Simulation summary

* AlSrSiH [P3m1], (11-20) surface plane, 12.6 Å slab: HSE06 calculated smallest direct gap 1.540 eV
* GaPt2Zr2 [C2/c], (100) surface plane, 13.3 Å slab: PET-MAD-S 1.6 (machine-learned potential) surface energy 1.95 J/m2
* AgSbTe2 [C2/m], (010) surface plane, 8.6 Å slab: HSE06 calculated smallest direct gap 0.875 eV
* ReTl2Br6 [C2/m]: r²SCAN+rVV10+SOC (remark: not the ground state) net moment 0.33 μB/atom
* ordered W0.2Mo0.8Ge2 [Fmmm], (001) surface plane, 11.7 Å slab: PBEsol work function 4.35 eV
* TaNb2Si6 [C222], (001) surface, 19.7 Å film: WC density of states within about 0.2 eV of the Fermi level 0.536 states/eV per atom
* ordered AlP0.25As0.75 [P3m1], Se incorporated on the As sublattice (site 2 of 3), 1 of 12 replaced: r2SCAN substitution energy 0.81 eV
* ordered Sc0.2Al0.8N [Cm], neutral H in an interstitial position, 50-site supercell: r2SCAN largest shift of a host atom 0.151 Å